[r2SCAN+rVV10] surface-hydroxylated anatase TiO2(001) (4.7 OH_t/nm²), surface Ti atom (bonded to 6 O; 1.4 Å below the adsorbate-free surface's top heavy atom) beside the adsorbed product of the step O-Ti(OEt)3* + H2O → O-Ti(OH)(OEt)2* + EtOH (earlier: Ti(OEt)4 monomer binds at O-H and loses OEt as EtOH), coverage 0.78 per nm² (remark: the real surface's full reconstruction is left out; the product may have lower forms): minimum bond distance r_min(Ti–O) = 1.78 Å, largest bonded Ti–O distance = 2.44 Å